| Compound | Symmetry | Functional | Remark | Energy relative to the composition-weighted average of CoSn2 and CoGa2 in their I4/mcm forms [meV/atom] |
|---|---|---|---|---|
| Co2Ga3Sn | Fmm2 | LDA | doubtful: it includes the strain energy of another functional's geometry | 49.11 |